Fe2Ga3Al5 (Cmcm)
functional: r2SCAN
density: 5.11 g/cm³
energy above competing phases: 77 meV/atom
cohesive energy: 3.67 eV/atom
states at Fermi level: 0.22 per eV per atom

Ba$_2$AgC (C2/m)
functional: r2SCAN
density: 5.08 g/cm³
energy above competing phases: 57 meV/atom
cohesive energy: 3.77 eV/atom
states at Fermi level: 0.61 per eV per atom

CaAl$_2$TaS$_6$ (P$\bar{1}$)
functional: r2SCAN
density: 3.28 g/cm³
energy above competing phases: 50 meV/atom
cohesive energy: 4.95 eV/atom

NiGa2Sb3 (P3m1)
functional: r2SCAN+rVV10
density: 6.81 g/cm³
energy above competing phases: 79 meV/atom
cohesive energy: 3.38 eV/atom
states at Fermi level: 0.30 per eV per atom

RbNaCoMnSe$_3$ (C2/m)
functional: r2SCAN
density: 4.04 g/cm³
energy above competing phases: 38 meV/atom
cohesive energy: 3.44 eV/atom

Hf$_3$Co$_4$Al (P4/mmm)
functional: r2SCAN
density: 11.18 g/cm³
energy above competing phases: 44 meV/atom
cohesive energy: 5.64 eV/atom
states at Fermi level: 0.33 per eV per atom

ZnAlGeN3 (Pna21)
functional: r2SCAN
density: 5.18 g/cm³
energy above competing phases: 6 meV/atom
cohesive energy: 4.65 eV/atom

Pr$_3$Pt$_3$Bi$_4$ (I$\bar{4}$3d), no spin
functional: r2SCAN
density: 11.67 g/cm³
states at Fermi level: 0.677 per eV per atom

Li$_2$RuNbO$_6$ (R$\bar{3}$)
functional: r2SCAN
density: 4.67 g/cm³
energy above competing phases: 29 meV/atom
cohesive energy: 5.40 eV/atom

magnesium orthogermanate (Mg$_2$GeO$_4$) (P4$_1$22), no spin
functional: r2SCAN+U
density: 4.36 g/cm³
observed: Mg2GeO4 (olivine, Pnma): density 4.018 g/cm³ (298 K)

Sc$_2$SnO$_5$ (P2$_1$/c)
functional: r2SCAN
density: 5.29 g/cm³
energy above competing phases: 47 meV/atom
cohesive energy: 6.26 eV/atom

VTlH (P21/m)
functional: r2SCAN
density: 9.51 g/cm³
energy above competing phases: 418 meV/atom
cohesive energy: 2.80 eV/atom
states at Fermi level: 0.18 per eV per atom

NiPd (P4/mmm)
functional: r2SCAN
density: 10.69 g/cm³
energy above competing phases: 43 meV/atom
cohesive energy: 4.35 eV/atom
states at Fermi level: 1.22 per eV per atom

Ge$_2$Se$_5$ (P2/c)
functional: r2SCAN+rVV10
density: 4.43 g/cm³
energy above competing phases: 69 meV/atom
cohesive energy: 3.28 eV/atom

LaPdSb3 (Pbcm)
functional: r2SCAN+rVV10
density: 7.79 g/cm³
energy above competing phases: -11 meV/atom
cohesive energy: 4.24 eV/atom
states at Fermi level: 0.24 per eV per atom

Ir3In3B (P-62m)
functional: r2SCAN+rVV10
density: 13.31 g/cm³
energy above competing phases: -26 meV/atom
cohesive energy: 5.58 eV/atom
states at Fermi level: 0.26 per eV per atom